{"formula": "UOSeI", "sg": "R3m", "xc": "r2SCAN+rVV10", "U spin moment magnitude (with SOC) [Bohr magnetons]": 0.90, "net spin magnetic moment including spin–orbit interaction [μB per formula unit]": 0.94}
{"formula": "Fe3Ni6Ir", "sg": "P21/m", "xc": "DFT (r2SCAN)", "Fe spin moment magnitude (with SOC) [Bohr magnetons]": 3.09, "Ni spin moment magnitude (with SOC) [Bohr magnetons]": 0.83, "Ir spin moment magnitude (with SOC) [Bohr magnetons]": 0.62, "net spin magnetic moment including spin–orbit interaction [μB per formula unit]": 14.11}